ωB97M-V//ωB97X-D3(BJ) gives the gas-phase dissociation SnMe3(dmp)⁺ (rearranged) → SnMe3 + dmp⁺ (rearranged) (dmp: 3-dimethylaminopropyl) (remark: not checked against measurements) an E_diss at 0 K of 0.77 eV.
ωB97M-V//ωB97X-D3(BJ) predicts that the gas-phase dissociation WO2(NMe2)⁺ → WO2 + NMe2⁺ (remark: not checked against measurements; spin-contaminated; a ground state's spin is unsure; the ion is taken intact, though it has a lower isomer) has an E_diss at 0 K of 4.88 eV.
ωB97M-V//ωB97X-D3(BJ) predicts that the gas-phase dissociation Ni(CO)3(thf)⁻ (in loosely held pieces) → Ni(CO)3⁻ + THF (thf: tetrahydrofuran) (remark: not checked against measurements) has an E_diss at 0 K of 0.30 eV.
ωB97M-V//ωB97X-D3(BJ) gives the gas-phase dissociation GaMe3⁺ → GaMe2⁺ + CH3 (remark: not checked against measurements) an E_diss at 0 K of 0.54 eV.
ωB97M-V//ωB97X-D3(BJ) gives the gas-phase dissociation SnH(OMe)2⁻ → Sn(OMe)2 + H⁻ (remark: not checked against measurements) an E_diss at 0 K of 2.74 eV.
ωB97M-V//ωB97X-D3(BJ) predicts that the Lu⁺ + F dissociation channel of isolated LuF⁺ (remark: not checked against measurements) has an E_diss at 0 K of 5.33 eV.
ωB97M-V//ωB97X-D3(BJ) predicts that the gas-phase dissociation GeEtCl2⁻ → GeEtCl + Cl⁻ (remark: not checked against measurements) has an E_diss at 0 K of 1.94 eV.
ωB97M-V//ωB97X-D3(BJ) gives formation of the H⁺ fragment ion from gaseous CHF₂CHF⁺ by neutral loss of CHF₂CF (parent molecule: 1,2,2-trifluoroethyl radical) (remark: not checked against measurements) an E_diss at 0 K of 8.28 eV.
ωB97M-V//ωB97X-D3(BJ) gives the gas-phase dissociation Sn(CH2tBu)Cl3⁺ → SnCl3⁺ + CH2tBu (remark: not checked against measurements; the ion is at best metastable) an E_diss at 0 K of 1.91 eV.
ωB97M-V//ωB97X-D3(BJ) gives the gas-phase dissociation LaEtCl2⁻ → LaEtCl + Cl⁻ (remark: not checked against measurements) an E_diss at 0 K of 2.76 eV.
ωB97M-V//ωB97X-D3(BJ) gives the fragmentation of gas-phase TaO(OH)⁺ to OH⁺ and neutral TaO (remark: not checked against measurements) an E_diss at 0 K of 10.32 eV.
ωB97M-V//ωB97X-D3(BJ) predicts that the dissociation of C₂F₅I⁻ into C₂F₅ and I⁻ in the gas phase (parent molecule: pentafluoroiodoethane) (remark: not checked against measurements) has an E_diss at 0 K of 0.64 eV.
ωB97M-V//ωB97X-D3(BJ) predicts that the gas-phase dissociation Rh(acac)3⁺ → Rh(acac)2 + acac⁺ (rearranged) (acac: acetylacetonato) (remark: not checked against measurements) has an E_diss at 0 K of 3.61 eV.
ωB97M-V//ωB97X-D3(BJ) gives the gas-phase dissociation CoCp(CO)2⁺ → CoCp(CO) + CO⁺ (remark: not checked against measurements; unsure, as CCSD(T) disagrees; the double hybrid and the other functionals disagree; may be wrong, to judge by measurements) an E_diss at 0 K of 8.47 eV.
ωB97M-V//ωB97X-D3(BJ) gives the gas-phase dissociation WCl5(SMe)⁺ (rearranged) → WCl5 + SMe⁺ (remark: not checked against measurements) an E_diss at 0 K of 1.97 eV.
ωB97M-V//ωB97X-D3(BJ) gives the gas-phase dissociation MoHCl4⁺ (rearranged) → MoHCl3⁺ + Cl (remark: not checked against measurements) an E_diss at 0 K of 3.13 eV.
ωB97M-V//ωB97X-D3(BJ) predicts that the gas-phase dissociation SeF5⁺ → SeF4⁺ + F (remark: not checked against measurements) has an E_diss at 0 K of 2.77 eV.
ωB97M-V//ωB97X-D3(BJ) gives formation of the Cl⁺ fragment ion from gaseous B(SiCl₃)Cl₂⁺ by neutral loss of B(SiCl₃)Cl (remark: not checked against measurements) an E_diss at 0 K of 8.21 eV.
ωB97M-V//ωB97X-D3(BJ) predicts that the gas-phase dissociation AlCpMe2⁻ (rearranged) → AlMe2⁻ + Cp (remark: not checked against measurements; the ion is at best metastable) has an E_diss at 0 K of 2.42 eV.
ωB97M-V//ωB97X-D3(BJ) gives the gas-phase dissociation NbCl4(NHMe)⁺ → NbCl3(NHMe)⁺ + Cl (remark: not checked against measurements; the ion is at best metastable) an E_diss at 0 K of 1.41 eV.
ωB97M-V//ωB97X-D3(BJ) gives the fragmentation of gas-phase HfCl₂(NH₃)⁺ to NH₃⁺ and neutral HfCl₂ (remark: not checked against measurements) an E_diss at 0 K of 5.04 eV.
ωB97M-V//ωB97X-D3(BJ) predicts that gas-phase decomposition of the Pd(PF₃)₂⁻ anion to PF₃⁻ and neutral Pd(PF₃) (remark: not checked against measurements) has an E_diss at 0 K of 2.21 eV.
ωB97M-V//ωB97X-D3(BJ) predicts that the gas-phase dissociation SiH2Et⁻ → SiH2⁻ + C2H5 (remark: not checked against measurements) has an E_diss at 0 K of 2.77 eV.
ωB97M-V//ωB97X-D3(BJ) predicts that the gas-phase dissociation PH(OMe)⁺ → PH + OCH3⁺ (rearranged) (remark: not checked against measurements) has an E_diss at 0 K of 2.78 eV.
ωB97M-V//ωB97X-D3(BJ) predicts that formation of the MnI(CO)₄⁻ product ion from gas-phase MnI(CO)₅⁻ by CO loss (remark: not checked against measurements) has an E_diss at 0 K of 0.33 eV.
ωB97M-V//ωB97X-D3(BJ) gives formation of the F⁺ fragment ion from gaseous CuF₂⁺ by neutral loss of CuF (remark: not checked against measurements; a ground state's spin is unsure) an E_diss at 0 K of 8.08 eV.
ωB97M-V//ωB97X-D3(BJ) gives the gas-phase dissociation Si(OH)2(OMe)⁺ → Si(OH)2 + OCH3⁺ (rearranged) (remark: not checked against measurements) an E_diss at 0 K of 3.44 eV.
ωB97M-V//ωB97X-D3(BJ) predicts that the gas-phase dissociation GeCl2(NCMe)⁺ → GeCl(NCMe)⁺ + Cl (NCMe: acetonitrile) (remark: not checked against measurements) has an E_diss at 0 K of 1.60 eV.
ωB97M-V//ωB97X-D3(BJ) gives formation of the Cl⁺ fragment ion from gaseous MgCl(OH)⁺ by neutral loss of Mg(OH) (remark: not checked against measurements) an E_diss at 0 K of 7.15 eV.
ωB97M-V//ωB97X-D3(BJ) gives the gas-phase dissociation In(C5Me5)⁺ → In⁺ + C5Me5 (remark: not checked against measurements) an E_diss at 0 K of 1.72 eV.
ωB97M-V//ωB97X-D3(BJ) gives the gas-phase dissociation SiHEt2⁻ → SiEt2⁻ + H (remark: not checked against measurements) an E_diss at 0 K of 3.35 eV.
ωB97M-V//ωB97X-D3(BJ) gives the gas-phase dissociation MoCl4(OiPr)⁻ → MoCl3(OiPr)⁻ + Cl (remark: not checked against measurements; far from the other functionals) an E_diss at 0 K of 3.56 eV.